Relaxed structures from a DFT study of an O vacancy near the interface of HfSiO4 on Si(001)

They can include metastable forms and reference structures, such as a clean host or a free molecule. Learned potentials proposed many of the starting structures, and made any amorphous part.

A periodic cell (H4Hf19O87Si123, charge +2), relaxed in HSE06:
233
Lattice="10.8885 0 0 0 10.8885 0 -1.2979 0.0441 32.6726" pbc="T T T"
O 9.254 1.443 0.144
O 1.219 3.97 0.065
O 3.606 6.83 0.095
Si 0.226 5.213 0.499
Si 4.81 5.78 0.526
Si 5.63 10.248 0.453
Si 7.439 8.668 0.635
Si 10.35 0.358 0.707
Si 8.098 2.479 0.671
Si 2.542 7.922 0.736
Si 2.284 2.908 0.754
Si 6.482 1.228 1.794
Si 9.32 4.178 1.751
Si 6.471 6.894 1.812
Si 3.841 9.541 1.847
Si 3.838 4.154 1.95
Si 9.195 9.585 1.898
Si 1.054 1.429 2.043
Si 1.103 6.73 2.076
Si 7.912 5.514 3.101
Si 2.493 0.027 3.227
Si 5.218 2.703 3.169
Si 10.581 8.201 3.229
Si 7.876 0.04 3.298
Si 10.6 2.863 3.295
Si 5.142 8.18 3.28
Si 2.517 5.454 3.409
Si 6.596 4.112 4.502
Si 3.836 1.407 4.582
Si 9.254 1.447 4.605
Si 9.222 6.844 4.568
Si 1.115 9.553 4.566
Si 6.522 9.552 4.626
Si 1.099 4.123 4.692
Si 3.852 6.857 4.699
Si -0.231 0.068 5.911
Si 5.26 5.466 5.935
Si 5.188 0.058 5.959
Si 2.484 2.744 5.976
Si 7.923 2.806 5.952
Si 10.614 5.527 5.958
Si 2.467 8.237 5.983
Si 7.902 8.2 5.958
Si 1.123 1.393 7.327
Si 6.57 1.429 7.291
Si 3.87 4.131 7.284
Si 9.289 4.154 7.326
Si 6.579 6.835 7.336
Si 1.103 6.873 7.31
Si 3.839 9.597 7.336
Si 9.298 9.587 7.262
Si 7.949 0.061 8.621
Si 5.234 2.796 8.646
Si 2.504 5.51 8.62
Si -0.232 8.255 8.645
Si 2.494 0.067 8.699
Si -0.221 2.791 8.668
Si 7.953 5.508 8.702
Si 5.218 8.224 8.674
Si 9.291 1.417 9.998
Si 3.894 1.45 10.006
Si 6.579 4.141 10.036
Si 1.179 4.157 10.005
Si 3.839 6.863 10.013
Si 9.324 6.903 10.018
Si 1.128 9.581 10.03
Si 6.612 9.599 10.011
Si -0.168 5.554 11.334
Si -0.221 0.081 11.354
Si 5.261 0.099 11.352
Si 2.579 2.829 11.366
Si 7.93 2.753 11.373
Si 5.216 5.522 11.368
Si 2.501 8.232 11.385
Si 7.978 8.257 11.39
Si 1.215 1.428 12.636
Si 9.344 4.159 12.6
Si 6.579 6.891 12.702
Si 3.901 9.626 12.678
Si 6.571 1.423 12.802
Si 3.925 4.171 12.796
Si 1.165 6.879 12.774
Si 9.331 9.638 12.759
Si -0.115 2.84 13.893
Si 7.945 5.45 13.945
Si 2.563 0.098 14.034
Si 2.57 5.55 14.138
Si -0.188 8.281 14.109
Si 5.26 8.322 14.06
Si 7.952 0.07 14.152
Si 5.252 2.801 14.218
Si 9.427 1.535 15.245
Si 9.197 6.9 15.267
Si 1.176 4.137 15.379
Si 1.262 9.631 15.447
Si 3.799 1.447 15.547
Si 6.715 4.152 15.51
Si 3.972 6.938 15.463
Si 6.6 9.595 15.581
Si -0.39 5.445 16.473
Si -0.021 0.319 16.59
Si 5.745 5.964 16.62
Si 8.504 3.11 16.707
Si 7.433 7.636 16.652
Si 2.907 8.553 16.802
Si 2.132 2.556 16.857
Si 5.037 10.836 16.869
O 9.483 4.359 17.174
O 0.968 1.439 17.355
O 0.377 6.398 17.562
O 4.011 9.656 17.555
H 10.083 10.508 17.637
H 5.406 5.681 18.044
O 8.392 2.24 18.064
O 5.553 0.696 18.236
O 7.806 7.663 18.258
O 2.398 8.133 18.329
O 2.517 3.064 18.355
Hf 0.764 7.211 19.244
O 2.715 0.422 19.635
O 9.949 8.797 19.647
Si 5.915 1.049 19.751
Hf 3.269 9.492 19.809
O -0.179 0.578 19.869
Hf 9.035 1.973 19.892
Hf 1.682 2.086 19.874
O 9.967 6.018 19.961
O 7.45 0.843 20.095
O -0.028 3.331 20.145
Hf 8.466 7.558 20.054
O 5.404 2.523 20.233
O 1.992 6.059 20.191
O 1.309 9.109 20.271
O 8.441 3.85 20.422
O 4.491 5.071 20.482
Si -0.08 9.953 20.46
Si 9.875 4.529 20.673
O 5.153 10.791 20.727
O 3.976 7.746 20.819
Si 4.438 3.545 21.032
Si 3.403 6.205 20.957
O 2.947 3.001 21.119
O 7.066 8.302 21.12
O -0.527 9.937 22.011
O 1.406 1.079 22.069
O 9.278 1.655 22.078
O 3.036 9.718 22.076
O 9.139 7.342 22.208
O -0.832 4.831 22.263
Si 5.436 10.87 22.362
O 4.981 3.698 22.637
O 3.208 6.161 22.553
O 6.727 0.866 22.677
Si 2.589 0.217 22.759
O 4.096 0.946 22.901
O 5.494 9.398 22.982
Si 8.035 1.744 23.136
Si 9.566 6.084 23.147
Hf 3.793 7.984 23.144
Hf 7.233 8.013 23.076
Hf -0.213 0.41 23.331
O 5.637 6.789 23.445
O 7.523 3.219 23.499
Hf 6.4 4.855 23.709
O 8.071 5.966 23.853
O 1.864 7.944 23.972
O 1.909 0.041 24.211
O 8.857 0.972 24.323
Hf 4.328 2.643 24.324
O -0.219 6.27 24.275
O 7.827 9.187 24.489
Si 1.153 6.806 24.911
O -0.274 10.035 24.921
O 5.483 1.306 25.054
O 3.859 8.886 25.112
O 2.221 5.627 25.244
O 5.43 4.202 25.293
O 2.766 3.093 25.366
Hf 1.71 9.386 25.78
Hf 8.81 10.268 25.776
O 0.855 7.675 26.23
Si 2.335 4.389 26.277
Si 5.805 0.963 26.597
Si 4.445 9.036 26.623
O 7.372 0.657 26.867
O 9.749 1.098 26.947
O 5.08 10.48 26.928
O 0.904 4.264 27.017
O 5.509 7.892 27.04
O 1.116 10.585 27.225
O 8.863 9.08 27.348
O 5.429 2.308 27.369
Hf 5.541 4.239 27.507
O 3.454 4.573 27.459
O 3.073 9.052 27.462
Si 0.124 0.727 27.834
O 7.49 4.595 27.778
O 1.046 1.97 28.399
Si 5.702 7.537 28.643
Hf 8.32 1.04 28.676
O 5.073 6.038 28.787
O 9.461 3.122 28.91
Hf 0.482 4.024 28.868
Si 8.388 8.814 28.87
O 3.467 0.791 28.994
Si 8.543 4.513 29.019
O 7.295 7.603 28.966
O -1.033 5.519 29.093
O -0.678 0.26 29.19
O 7.751 10.196 29.402
O 4.828 8.529 29.529
Si 2.251 1.631 29.553
O 5.149 3.716 29.575
O 1.516 5.644 29.724
Hf 3.294 9.758 29.714
O 7.07 2.011 29.77
Hf 3.531 4.999 29.849
O -1.166 8.459 29.791
O 2.335 3.236 29.906
O 1.567 8.747 29.927
O 7.619 4.477 30.352
Si 6.467 3.312 30.479
Hf 0.073 6.982 30.451
O 1.546 0.592 30.578
Hf 0.131 10.053 30.747
O 3.853 10.259 31.559
O 3.927 5.316 31.677
O -1.047 6.083 31.753
H 6.569 8.314 31.937
O 6.046 3.121 32.001
O 0.366 8.379 32.054
O -1.064 10.776 32.055
H 1.691 2.263 32.323

A periodic cell (H4Hf19O87Si123, charge +1, net moment 1 μB), relaxed in HSE06:
233
Lattice="10.8885 0 0 0 10.8885 0 -1.2979 0.0441 32.6726" pbc="T T T"
O 9.282 1.39 0.128
O 1.203 3.99 0.13
O 3.631 6.81 0.169
Si 4.852 5.758 0.483
Si 8.133 2.45 0.631
Si 0.18 5.205 0.56
Si 10.401 0.327 0.702
Si 2.552 7.915 0.712
Si 7.44 8.661 0.73
Si 5.687 10.303 0.652
Si 2.271 2.914 0.791
Si 9.301 4.132 1.794
Si 6.462 6.856 1.849
Si 6.544 1.266 1.889
Si 3.859 4.146 1.945
Si 3.82 9.524 1.889
Si 9.222 9.584 1.937
Si 1.044 1.423 2.08
Si 1.098 6.746 2.082
Si 7.885 5.469 3.142
Si 5.199 2.696 3.216
Si 10.575 2.824 3.343
Si 5.111 8.136 3.311
Si 10.567 8.175 3.273
Si 2.461 10.887 3.267
Si 7.899 0.019 3.361
Si 2.507 5.436 3.404
Si 3.809 1.374 4.614
Si 6.563 4.086 4.562
Si 9.198 6.805 4.601
Si 1.085 9.525 4.617
Si 6.498 9.518 4.649
Si 9.243 1.417 4.68
Si 1.083 4.103 4.707
Si 3.817 6.821 4.736
Si 5.146 0.009 5.99
Si 10.623 0.019 5.976
Si 2.44 2.703 6.006
Si 7.877 2.76 6.006
Si 5.209 5.424 5.986
Si 10.578 5.477 5.993
Si 2.422 8.189 6.025
Si 7.857 8.15 5.993
Si 6.511 1.376 7.335
Si 3.814 4.08 7.329
Si 9.243 9.534 7.311
Si 1.081 1.35 7.375
Si 9.241 4.106 7.372
Si 1.05 6.824 7.353
Si 6.527 6.789 7.382
Si 3.79 9.548 7.376
Si -0.289 2.724 8.717
Si 5.162 2.731 8.694
Si 2.434 5.446 8.667
Si 7.886 5.444 8.75
Si -0.304 8.184 8.693
Si 5.148 8.163 8.722
Si 2.431 10.891 8.746
Si 7.873 10.883 8.667
Si 9.204 1.35 10.046
Si 3.819 1.383 10.059
Si 1.099 4.093 10.051
Si 6.5 4.074 10.085
Si 3.763 6.795 10.063
Si 9.246 6.834 10.073
Si 1.052 9.509 10.074
Si 6.537 9.528 10.062
Si 5.175 0.016 11.4
Si 7.837 2.681 11.432
Si 2.483 2.755 11.41
Si 5.129 5.447 11.424
Si -0.264 5.467 11.391
Si 2.403 8.141 11.439
Si 7.879 8.164 11.448
Si -0.337 10.867 11.39
Si 1.08 1.349 12.639
Si 9.231 4.096 12.675
Si 3.812 9.531 12.716
Si 3.82 4.099 12.845
Si 1.055 6.785 12.839
Si 6.484 6.8 12.783
Si 9.225 9.53 12.824
Si 6.477 1.336 12.856
Si -0.249 2.733 13.931
Si 2.41 10.884 13.999
Si 7.839 5.369 14.067
Si 5.146 8.222 14.132
Si 2.451 5.453 14.211
Si -0.334 8.139 14.193
Si 7.834 10.844 14.212
Si 5.142 2.719 14.252
Si 9.305 1.421 15.297
Si 1.031 4.017 15.417
Si 1.146 9.524 15.432
Si 3.627 1.348 15.476
Si 3.853 6.842 15.544
Si 9.069 6.792 15.461
Si 6.594 4.035 15.6
Si 6.492 9.476 15.663
Si -0.134 0.176 16.602
Si -0.517 5.261 16.605
Si 5.618 5.853 16.711
Si 8.347 2.916 16.817
Si 2.748 8.48 16.844
Si 4.859 10.768 16.785
Si 1.996 2.424 16.867
Si 7.286 7.549 16.873
O 9.355 4.147 17.278
O 0.884 1.262 17.369
O 3.845 9.617 17.564
H 9.973 10.327 17.624
O 0.334 6.145 17.681
O 5.299 0.866 18.034
O 8.192 1.957 18.117
H 5.231 5.528 18.107
O 2.158 8.126 18.349
O 2.383 2.956 18.35
O 7.547 7.603 18.492
Hf 0.582 7.111 19.328
Si 4.691 1.111 19.496
O 3.102 0.637 19.575
O -0.284 0.39 19.82
O 9.909 8.503 19.753
Hf 8.884 1.613 19.928
O 9.835 5.761 19.943
Hf 3.152 9.416 19.857
Hf 1.531 2.087 19.961
O 5.038 2.549 20.101
O -0.178 3.133 20.06
O 4.293 5.116 20.308
Hf 8.252 7.114 20.271
O 8.303 3.512 20.401
O 1.898 6.258 20.449
O 1.261 9.187 20.369
O 5.237 10.774 20.429
O 7.807 10.852 20.372
O 4.085 7.807 20.488
Si -0.26 9.786 20.502
Si 9.685 4.277 20.659
Si 3.438 6.348 20.931
Si 4.236 3.657 21.004
O 2.701 3.178 21.08
Si 6.576 10.632 21.396
O 7.122 6.107 21.551
O 1.368 0.947 21.873
O 3.271 9.864 22.021
O 9.334 1.668 22.071
O -0.691 9.886 22.054
O 9.971 4.601 22.222
O 9.443 7.265 22.185
O 6.235 9.233 22.157
O 6.787 0.951 22.467
O 4.965 3.848 22.477
O 3.582 6.414 22.516
Si 2.647 0.33 22.725
O 3.752 1.427 22.994
Si 8.032 1.818 23.09
Si 9.793 5.957 23.094
Hf 7.623 7.958 23.107
Hf 4.256 8.229 23.114
Hf -0.241 0.418 23.274
Hf 6.591 5.081 23.3
O 7.506 3.286 23.39
O 5.909 7.041 23.667
O 0.297 6.124 23.862
O 8.385 5.957 23.962
O 2.325 8.057 24.087
O 1.794 10.856 24.064
Hf 4.514 2.77 24.235
O 8.827 1.06 24.304
O 7.924 9.227 24.508
O 4.685 9.276 24.722
Si 1.435 6.837 24.757
O -0.354 10.159 24.94
O 5.707 1.433 24.987
O 5.599 4.465 25.147
O 2.471 5.719 25.282
O 2.954 3.167 25.375
Hf 1.537 9.438 25.667
Hf 8.747 10.413 25.79
O 0.699 7.674 25.923
Si 2.475 4.439 26.253
Si 4.628 9.265 26.33
Si 5.821 1.146 26.559
O 3.136 8.942 26.781
O 4.945 10.747 26.937
O 7.354 0.737 26.953
O 9.792 1.164 26.977
O 1.008 4.335 26.952
O 5.693 8.213 26.98
Hf 5.632 4.467 27.213
O 5.479 2.541 27.268
O 1.164 10.586 27.261
O 8.909 9.244 27.384
O 3.526 4.656 27.495
O 7.547 4.691 27.75
Si 0.184 0.764 27.834
O 1.1 2.035 28.371
Si 5.759 7.744 28.544
O 5.117 6.243 28.636
Hf 8.375 1.115 28.701
Hf 0.527 4.113 28.786
O 9.5 3.183 28.898
Si 8.455 8.924 28.894
Si 8.549 4.55 29.004
O 7.338 7.739 28.979
O 3.568 1.012 29.081
O -1.04 5.575 29.096
O -0.594 0.329 29.22
O 4.878 8.735 29.444
O 7.853 10.287 29.511
Si 2.277 1.786 29.565
O 5.173 3.876 29.576
O 7.061 2.085 29.721
Hf 3.62 5.13 29.722
O 1.484 5.754 29.705
O -1.067 8.51 29.766
O 2.321 3.397 29.867
O 1.83 9.059 29.946
Hf 3.513 10.052 29.92
O 7.647 4.518 30.35
Si 6.459 3.385 30.438
Hf -0.051 6.907 30.484
O 1.607 0.77 30.633
Hf 0.267 10.11 30.711
O 3.952 5.405 31.613
O 4.011 10.475 31.741
O -1.17 6.066 31.808
O 6.088 3.113 31.977
O 0.454 8.322 31.969
H 6.507 8.361 32
O -0.932 10.726 32.115
H 1.647 2.268 32.349

A periodic cell (H4Hf19O87Si123), relaxed in HSE06:
233
Lattice="10.8885 0 0 0 10.8885 0 -1.2979 0.0441 32.6726" pbc="T T T"
O 1.207 3.942 0.095
O 3.609 6.818 0.098
O 9.264 1.433 0.155
Si 4.833 5.768 0.441
Si 5.625 10.24 0.43
Si 0.248 5.222 0.478
Si 8.113 2.495 0.637
Si 7.437 8.659 0.636
Si 10.362 0.35 0.707
Si 2.555 7.921 0.727
Si 2.284 2.887 0.762
Si 9.33 4.181 1.744
Si 6.487 1.233 1.763
Si 6.461 6.875 1.796
Si 3.855 4.152 1.912
Si 3.848 9.532 1.851
Si 9.193 9.579 1.897
Si 1.05 1.419 2.062
Si 1.109 6.732 2.07
Si 7.901 5.5 3.096
Si 2.484 0.005 3.237
Si 5.208 2.69 3.153
Si 10.57 8.185 3.231
Si 7.862 0.036 3.286
Si 10.59 2.856 3.3
Si 5.136 8.159 3.278
Si 2.519 5.438 3.39
Si 6.577 4.097 4.502
Si 3.823 1.396 4.582
Si 9.234 1.437 4.607
Si 9.204 6.83 4.573
Si 1.096 9.537 4.576
Si 6.51 9.541 4.623
Si 1.093 4.115 4.691
Si 3.836 6.84 4.699
Si 10.629 0.05 5.92
Si 5.234 5.444 5.944
Si 5.164 0.038 5.964
Si 2.462 2.726 5.984
Si 7.895 2.787 5.959
Si 10.594 5.507 5.965
Si 2.442 8.212 5.991
Si 7.878 8.185 5.969
Si 1.091 1.375 7.339
Si 6.537 1.41 7.303
Si 3.84 4.112 7.301
Si 9.259 4.134 7.337
Si 6.546 6.816 7.349
Si 1.071 6.854 7.327
Si 3.807 9.577 7.346
Si 9.268 9.572 7.283
Si 7.906 0.04 8.645
Si 2.464 5.485 8.643
Si 2.452 0.039 8.715
Si -0.263 2.764 8.687
Si 5.194 2.768 8.667
Si 7.914 5.48 8.719
Si -0.271 8.23 8.668
Si 5.174 8.198 8.694
Si 3.846 1.422 10.028
Si 9.24 1.399 10.03
Si 1.129 4.132 10.028
Si 3.79 6.84 10.044
Si 9.277 6.877 10.042
Si 6.564 9.573 10.034
Si 6.533 4.114 10.062
Si 1.085 9.556 10.059
Si -0.284 0.043 11.381
Si 5.203 0.062 11.379
Si 7.873 2.731 11.42
Si 2.524 2.8 11.388
Si -0.226 5.522 11.366
Si 5.166 5.493 11.398
Si 2.442 8.198 11.43
Si 7.919 8.221 11.418
Si 1.145 1.401 12.651
Si 9.275 4.153 12.655
Si 6.519 6.86 12.746
Si 3.851 9.588 12.721
Si 6.504 1.383 12.839
Si 3.862 4.144 12.824
Si 1.091 6.842 12.824
Si 9.266 9.594 12.795
Si -0.186 2.81 13.918
Si 2.479 0.06 14.042
Si 7.881 5.449 14.029
Si 5.198 8.27 14.123
Si 5.177 2.768 14.247
Si 2.506 5.513 14.185
Si -0.286 8.226 14.172
Si 7.87 10.895 14.19
Si 9.345 1.489 15.247
Si 1.095 4.102 15.414
Si 9.096 6.889 15.418
Si 3.7 1.412 15.545
Si 3.89 6.904 15.533
Si 1.192 9.58 15.456
Si 6.639 4.117 15.553
Si 6.539 9.524 15.659
Si -0.118 0.247 16.581
Si -0.452 5.408 16.552
Si 8.432 3.049 16.732
Si 5.653 5.905 16.699
Si 4.937 10.799 16.846
Si 2.026 2.497 16.886
Si 7.326 7.592 16.896
Si 2.802 8.527 16.88
O 9.412 4.294 17.188
O 0.871 1.361 17.322
O 3.929 9.629 17.532
H 9.98 10.414 17.608
O 0.303 6.327 17.656
O 5.481 0.756 18.127
O 8.332 2.156 18.06
H 5.26 5.548 18.087
O 2.375 3.019 18.367
O 2.247 8.15 18.379
O 7.575 7.613 18.53
Hf 0.59 7.236 19.342
O 2.724 0.456 19.639
Si 5.757 0.991 19.69
O 9.811 8.631 19.808
O -0.336 0.466 19.856
Hf 8.956 1.905 19.922
Hf 1.576 2.037 19.951
O 9.781 5.983 20.018
Hf 3.181 9.506 19.962
O 7.31 0.818 20.062
O 5.175 2.417 20.184
O -0.144 3.296 20.15
O 4.281 5.035 20.32
O 1.831 6.158 20.35
O 1.199 9.12 20.345
O 8.334 3.753 20.434
Hf 8.203 7.349 20.384
Si -0.246 9.864 20.525
O 5.247 10.499 20.511
Si 9.739 4.475 20.711
O 3.959 7.73 20.762
Si 4.284 3.537 20.965
Si 3.336 6.216 20.951
O 2.765 3.073 21.088
O 7.011 6.296 21.625
Si 6.502 10.046 21.639
O 1.296 1.009 22.003
O 9.252 1.608 22.058
O 3.078 9.798 22.107
O -0.653 9.903 22.078
O 9.949 4.811 22.287
O 9.19 7.423 22.392
O 4.924 3.787 22.477
O 6.869 0.488 22.553
O 3.317 6.178 22.555
O 5.635 9.113 22.713
Si 2.583 0.318 22.775
O 3.777 1.331 22.992
Si 7.95 1.597 23.07
Si 9.586 6.074 23.232
Hf 3.898 7.994 23.173
Hf -0.238 0.383 23.34
O 7.327 3.06 23.304
Hf 6.494 4.959 23.293
Hf 7.241 7.897 23.31
O 5.604 6.823 23.817
O 8.161 5.897 24.036
O 1.93 7.952 23.982
Hf 4.513 2.672 24.21
O 1.784 10.894 24.166
O 8.815 0.934 24.316
O -0.089 6.186 24.256
O 7.734 9.076 24.736
Si 1.244 6.794 24.907
O 5.719 1.342 24.964
O -0.308 9.991 24.962
O 5.623 4.346 25.146
O 3.883 9.027 25.096
O 2.341 5.651 25.245
O 2.963 3.113 25.349
Hf 1.703 9.406 25.731
Hf 8.803 10.287 25.807
Si 2.472 4.377 26.228
O 0.911 7.666 26.221
Si 5.874 1.067 26.525
Si 4.478 9.19 26.598
O 7.389 0.645 26.935
O 5.002 10.677 26.902
O 9.779 1.137 26.96
O 1.028 4.241 26.967
O 5.604 8.112 27.039
Hf 5.672 4.376 27.205
O 1.141 10.585 27.228
O 5.546 2.447 27.271
O 3.556 4.603 27.444
O 8.946 9.165 27.428
O 3.13 9.094 27.48
O 7.589 4.661 27.732
Si 0.158 0.739 27.826
O 1.09 1.976 28.392
O 5.16 6.107 28.64
Si 5.756 7.619 28.599
Hf 8.361 1.063 28.688
Hf 0.559 4.053 28.805
O 9.529 3.17 28.893
Si 8.433 8.868 28.92
O 3.513 0.807 29.023
Si 8.611 4.56 28.982
O 7.337 7.664 28.982
O -0.959 5.568 29.067
O -0.632 0.283 29.199
Si 2.289 1.655 29.548
O 5.222 3.778 29.547
O 7.804 10.239 29.491
O 4.858 8.533 29.557
Hf 3.651 5.014 29.705
O 1.582 5.673 29.662
Hf 3.316 9.753 29.652
O 7.134 2.052 29.785
O -1.127 8.479 29.836
O 2.387 3.265 29.872
O 1.581 8.75 29.911
O 7.69 4.528 30.322
Si 6.52 3.377 30.433
Hf 0.143 6.988 30.402
O 1.572 0.623 30.582
Hf 0.169 10.072 30.742
O 3.954 5.369 31.591
O 3.846 10.239 31.551
O -0.966 6.083 31.74
H 6.577 8.298 31.945
O 6.111 3.176 31.973
O 0.407 8.398 32.054
O -1.025 10.776 32.077
H 1.673 2.229 32.33

A periodic cell (H4Hf19O87Si123), relaxed in HSE06:
233
Lattice="10.8885 0 0 0 10.8885 0 -1.2979 0.0441 32.6726" pbc="T T T"
O 1.199 3.938 0.1
O 3.599 6.82 0.093
O 9.257 1.437 0.163
Si 4.827 5.773 0.444
Si 0.246 5.224 0.479
Si 5.627 10.248 0.463
Si 8.11 2.503 0.643
Si 7.434 8.663 0.648
Si 10.353 0.352 0.713
Si 2.55 7.923 0.737
Si 2.279 2.888 0.768
Si 9.326 4.188 1.747
Si 6.485 1.243 1.775
Si 6.453 6.879 1.801
Si 3.849 4.157 1.915
Si 3.842 9.533 1.864
Si 9.19 9.582 1.905
Si 1.044 1.42 2.065
Si 1.103 6.732 2.075
Si 7.892 5.502 3.098
Si 2.475 0.006 3.242
Si 5.2 2.696 3.159
Si 10.563 8.186 3.235
Si 7.857 0.039 3.293
Si 10.583 2.859 3.301
Si 5.129 8.158 3.286
Si 2.511 5.438 3.394
Si 6.569 4.101 4.504
Si 3.814 1.399 4.584
Si 9.228 1.44 4.61
Si 9.195 6.832 4.574
Si 1.086 9.539 4.579
Si 6.502 9.544 4.626
Si 1.085 4.116 4.693
Si 3.827 6.84 4.703
Si 10.621 0.051 5.921
Si 5.225 5.445 5.945
Si 5.154 0.04 5.963
Si 2.452 2.727 5.986
Si 7.885 2.789 5.959
Si 10.583 5.508 5.964
Si 2.431 8.213 5.99
Si 7.869 8.186 5.969
Si 1.081 1.376 7.338
Si 6.527 1.412 7.301
Si 3.83 4.114 7.3
Si 9.247 4.136 7.335
Si 6.536 6.818 7.348
Si 1.06 6.857 7.323
Si 3.796 9.579 7.344
Si 9.258 9.574 7.281
Si 7.895 0.042 8.639
Si 2.452 5.49 8.636
Si 2.441 0.039 8.713
Si -0.275 2.765 8.682
Si 5.182 2.769 8.664
Si 7.902 5.481 8.717
Si -0.283 8.23 8.665
Si 5.162 8.2 8.688
Si 3.834 1.423 10.024
Si 9.227 1.4 10.024
Si 1.116 4.138 10.016
Si 3.778 6.841 10.039
Si 9.263 6.878 10.038
Si 6.552 9.574 10.024
Si 6.521 4.114 10.058
Si 1.073 9.555 10.054
Si -0.298 0.043 11.372
Si 5.194 0.062 11.371
Si 7.86 2.729 11.414
Si 2.51 2.808 11.374
Si -0.239 5.521 11.357
Si 5.152 5.493 11.392
Si 2.431 8.198 11.424
Si 7.899 8.22 11.409
Si 1.13 1.412 12.629
Si 9.261 4.153 12.647
Si 6.502 6.86 12.742
Si 3.844 9.588 12.711
Si 6.492 1.382 12.833
Si 3.847 4.146 12.815
Si 1.077 6.839 12.813
Si 9.245 9.594 12.78
Si -0.206 2.804 13.907
Si 2.475 0.081 14.009
Si 7.867 5.447 14.021
Si -0.307 8.223 14.147
Si 5.18 8.266 14.122
Si 5.164 2.771 14.236
Si 2.49 5.512 14.177
Si 7.853 10.889 14.184
Si 9.325 1.485 15.241
Si 1.079 4.092 15.397
Si 9.086 6.886 15.407
Si 1.171 9.604 15.389
Si 3.695 1.413 15.535
Si 6.621 4.118 15.546
Si 3.865 6.904 15.532
Si 6.527 9.515 15.657
Si -0.472 5.388 16.535
Si -0.126 0.244 16.562
Si 8.407 3.037 16.729
Si 5.635 5.906 16.693
Si 2.75 8.56 16.817
Si 4.927 10.794 16.841
Si 2.017 2.493 16.87
Si 7.32 7.58 16.892
O 9.386 4.285 17.173
O 0.866 1.353 17.307
O 3.892 9.631 17.496
H 9.988 10.396 17.592
O 0.283 6.285 17.65
O 5.483 0.731 18.131
O 8.324 2.15 18.065
H 5.253 5.531 18.077
O 2.368 3.019 18.348
O 2.075 8.262 18.278
O 7.597 7.585 18.524
Hf 0.59 7.215 19.316
O 2.762 0.46 19.598
Si 5.766 0.965 19.695
O 9.815 8.61 19.82
O -0.328 0.435 19.859
Hf 8.97 1.882 19.917
Hf 1.604 2.016 19.932
Hf 3.169 9.473 19.889
O 9.79 5.959 20.031
O 7.324 0.79 20.064
O -0.133 3.269 20.145
O 4.12 7.698 20.144
O 5.198 2.39 20.204
O 4.352 4.989 20.242
O 1.933 6.177 20.224
Hf 8.208 7.328 20.379
O 1.215 9.092 20.387
O 8.349 3.729 20.453
Si -0.232 9.837 20.536
O 5.262 10.482 20.52
Si 9.758 4.448 20.716
Si 3.491 6.308 20.692
Si 4.298 3.53 20.948
O 2.78 3.062 21.076
Si 6.528 10.019 21.616
O 7.01 6.29 21.652
O 1.333 0.935 21.984
O 9.272 1.591 22.06
O 3.138 9.703 22.095
O -0.657 9.88 22.089
O 9.99 4.781 22.293
O 3.502 6.444 22.299
O 9.211 7.39 22.399
O 4.903 3.804 22.479
O 6.899 0.44 22.562
Si 2.62 0.236 22.749
O 5.664 9.07 22.699
O 3.801 1.268 22.98
Si 7.967 1.567 23.067
Si 9.614 6.041 23.236
Hf -0.209 0.357 23.336
O 7.304 3.017 23.301
Hf 6.501 4.939 23.302
Hf 7.283 7.865 23.321
Hf 3.974 8.041 23.321
O 5.649 6.817 23.907
O 8.189 5.853 24.037
O 1.979 7.924 24.032
O 1.818 10.82 24.144
Hf 4.528 2.629 24.186
O 8.841 0.918 24.317
O -0.064 6.176 24.265
O 7.765 9.066 24.733
Si 1.266 6.768 24.933
O 5.706 1.302 24.989
O -0.282 9.978 24.98
O 5.631 4.315 25.144
O 2.374 5.616 25.215
O 3.9 9.068 25.183
O 2.988 3.083 25.338
Hf 1.7 9.39 25.759
Hf 8.819 10.28 25.813
Si 2.5 4.349 26.217
O 0.938 7.631 26.255
Si 5.887 1.065 26.552
Si 4.484 9.218 26.69
O 7.405 0.63 26.937
O 9.791 1.136 26.965
O 1.055 4.232 26.956
O 5.002 10.704 26.991
O 5.621 8.141 27.09
Hf 5.692 4.379 27.204
O 1.156 10.594 27.236
O 5.595 2.453 27.291
O 3.579 4.59 27.433
O 8.954 9.151 27.433
O 3.131 9.09 27.551
O 7.605 4.681 27.733
Si 0.169 0.745 27.836
O 1.101 1.98 28.404
Si 5.768 7.621 28.642
Hf 8.372 1.063 28.692
O 5.164 6.112 28.65
Hf 0.574 4.061 28.797
O 9.544 3.179 28.886
Si 8.446 8.864 28.929
Si 8.626 4.57 28.983
O 7.352 7.659 29.015
O 3.517 0.809 29.06
O -0.942 5.576 29.067
O -0.623 0.285 29.205
O 7.817 10.238 29.492
Si 2.291 1.659 29.572
O 5.237 3.782 29.55
O 4.871 8.528 29.608
Hf 3.663 5.014 29.712
O 1.597 5.678 29.657
Hf 3.325 9.754 29.698
O 7.153 2.053 29.795
O -1.111 8.482 29.842
O 2.392 3.271 29.882
O 1.59 8.751 29.945
O 7.705 4.531 30.323
Si 6.535 3.381 30.437
Hf 0.161 6.992 30.413
O 1.566 0.631 30.604
Hf 0.167 10.076 30.758
O 3.956 5.374 31.596
O 3.849 10.255 31.585
O -0.956 6.083 31.741
O 6.117 3.184 31.974
H 6.568 8.309 31.955
O 0.395 8.406 32.072
O -1.038 10.784 32.079
H 1.67 2.228 32.338
